Calculations on the (110) facet of Li₃Cd in Fm3̄m (11.6 Å film) with DFT (PBEsol) yield an avg. NN distance rNN of 2.781 Å, a slab thickness between the outermost nuclei of 9.499 Å and a minimum atomic pair distance r_min of 2.726 Å.
With DFT (PBE), we obtain for the (112̄0) facet of NiFe in R3̄m (5.0 Å film) an avg. NN distance rNN of 2.430 Å, a slab thickness between the outermost nuclei of 3.689 Å and a minimum atomic pair distance r_min of 2.406 Å.
Calculations on the (100) surface of NbWO4 in Cmmm (13.9 Å film) with DFT-LDA yield an avg. NN distance rNN of 1.956 Å, a slab thickness between the outermost nuclei of 13.53 Å and a minimum atomic pair distance r_min of 1.831 Å.
Calculations on the (110) facet of zinc-blende gallium phosphide (11.5 Å film) with DFT (PBEsol) yield an avg. NN distance rNN of 2.334 Å, a slab thickness between the outermost nuclei of 10.04 Å and a minimum atomic pair distance r_min of 2.317 Å.
With DFT (PBEsol), we obtain for the (112̄0) facet of MgSiN₂ (magnesium silicon nitride) in R3m (6.2 Å film) an avg. NN distance rNN of 1.761 Å, a slab thickness between the outermost nuclei of 5.156 Å and a minimum atomic pair distance r_min of 1.631 Å.
With DFT (PBEsol), we obtain for the (110) facet of TaP (tantalum phosphide) in I4₁md (7.0 Å film) an avg. NN distance rNN of 2.445 Å, a slab thickness between the outermost nuclei of 6.129 Å and a minimum atomic pair distance r_min of 2.365 Å.
Calculations on the (112̄0) facet of omega-titanium (4.5 Å film) with DFT (PBEsol) (remark: doubtful) yield an avg. NN distance rNN of 2.637 Å and a minimum atomic pair distance r_min of 2.614 Å.
With DFT (PBEsol), we obtain for the (001) surface of rammelsbergite (NiAs2) in Pnnm (8.8 Å film) an avg. NN distance rNN of 2.277 Å, a slab thickness between the outermost nuclei of 6.927 Å and a minimum atomic pair distance r_min of 2.244 Å.
With DFT (PBE), we obtain for the (112̄0) facet of layered hexagonal aluminum nitride (8.3 Å film) an avg. NN distance rNN of 1.891 Å, a slab thickness between the outermost nuclei of 6.701 Å and a minimum atomic pair distance r_min of 1.873 Å.
Calculations on the (001) facet of B20-type manganese monogermanide (9.5 Å film) with DFT (PBE) yield an avg. NN distance rNN of 2.455 Å, a slab thickness between the outermost nuclei of 8.171 Å and a minimum atomic pair distance r_min of 2.420 Å.
With DFT (PBE), we obtain for the (010) facet of ordered TaAs₀.₅P₀.₅ in Imm2 (5.1 Å film) an avg. NN distance rNN of 2.504 Å, a slab thickness between the outermost nuclei of 3.686 Å and a minimum atomic pair distance r_min of 2.443 Å.
With DFT (PBEsol), we obtain for the (100) facet of Sb₂Te₃ (antimony telluride) in Immm (4.3 Å film) an avg. NN distance rNN of 2.789 Å, a slab thickness between the outermost nuclei of 5.744 Å and a minimum atomic pair distance r_min of 2.737 Å.